DFT (r2SCAN) gives an O atom (bonded to 1 Ga and 2 Zn; 2.98 Å from the defect) at an O vacancy (charge 0; the missing O was bonded to 1 Ga and 3 Zn; nearest metals Zn at 1.4 Å, Ga at 1.6 Å, Zn at 2.4 Å, Zn at 2.6 Å and Zn at 3.3 Å) in a-InGaZnO (In:Ga:Zn = 1:3:6) (remark: such values missed their lab check; a learned potential made the glass; includes a lasting rearrangement of the glass) a ¹⁷O QCC (C_Q) of 4.80 MHz and a η$_Q$ of 0.09.
rev-vdW-DF2 predicts that a single P adatom on uncoated TaC(100) (remark: the same calculation in r2SCAN+rVV10 missed its lab check on barriers) has a lowest hopping diffusion barrier of 0.906 eV.
ωB97M-V/C-PCM//B3LYP-D4 gives the aqueous cleavage of the Si-O bond of Si(OH)3-OH by HF2⁻ (4 further explicit waters, etchant at 1 mol/L, an alternative to the lowest path found, associative path) (remark: this method missed its lab check) a ΔG‡(25 °C, largest rise from reactants or any earlier minimum) of 52.7 kJ mol⁻¹.
DFT-PBEsol gives Zr randomly substituted for Ta in tantalum [Im$\bar{3}$m, no. 229] (concentration of 12.0 per 100 host sites) a density of 15.7 g/cc and a volume change relative to the perfect crystal with the same number of lattice sites (uncertainty at least 0.5 percentage points) of 2.7 %.
harmonic transition-state theory on RPBE//rev-vdW-DF2 predicts that the reaction (CH3)3CNH2* → (CH3)3CNH* + H* on Al-terminated Al3Ta(110) precovered with 17.2 Al per nm² (1.4 nm² cell) has a log10 of the forward rate constant in s⁻¹ at 200 °C of 2.3, a log10 of the forward rate constant in s⁻¹ at 300 °C of 4.2, a log10 of the forward rate constant in s⁻¹ at 400 °C of 5.6, a log10 of the backward rate constant in site⁻¹ s⁻¹ at 300 °C and unit coverages of 2.5 and a log10 of the reactive sticking probability at 300 °C of -11.2.
PBEsol on rescaled r²SCAN geometries predicts that an excess chlorine atom in a-Ru$_{80}$P$_{20}$ (single cell, lowest-energy configuration, local environment Ru (2.30, 2.30, 2.37, 2.37, 2.59, 2.93 Å), no ZPE) (remark: not checked against measurements; a learned potential made the glass) has a dissolution energy per atom from gaseous Cl$_2$ at the most stable site of 1.74 eV.
r²SCAN with half a core hole predicts that an O atom (neighbours Ga at 1.85 Å (which has 4 O), Ga at 1.87 Å (4 O), Zn at 1.94 Å (3 O); 2.62 Å from the defect) at an O vacancy (charge 0; the missing O was bonded to 2 In, 1 Ga and 1 Zn; nearest metals Zn at 1.7 Å, In at 2.1 Å, In at 2.1 Å, Ga at 2.5 Å and In at 3.3 Å) in a-InGaZnO (In:Ga:Zn = 1:2:1) (broadening = 1 eV, energy calibrated to expt. ZnO peak) (remark: not checked against measurements; a learned potential made the glass) has a X-ray absorption cross-section σ at O K-edge peak 1 of 4 of 0.90 Mb, an O K-edge XAS peak cross-section (peak 2 of 4) of 1.26 Mb, an O K-edge XANES peak cross-section (peak 3 of 4) of 0.46 Mb and a σ$_{abs}$ at the 4th of 4 O K-edge maxima of 0.50 Mb.
harmonic transition-state theory on optB88-vdW//rev-vdW-DF2 predicts that the reaction SiH3CH3* → CH3* + SiH3* on Ni/Si-terminated NiSi(111) precovered with 1.9 Me-amd per nm² (1.54 nm² cell, Me-amd: N,N'-dimethylacetamidinate) (remark: the same calculation in rev-vdW-DF2 missed its lab check on clean surfaces' barriers; the layer rearranges into a higher form than its reference, and a lower one may exist; the barrier may be too high, as the path starts above the reactants' lowest state; the search may have missed a lower arrangement of the layer; only an estimate, as no saddle converged) has a log10 of the backward rate constant in site⁻¹ s⁻¹ at 300 °C and unit coverages of -9.9.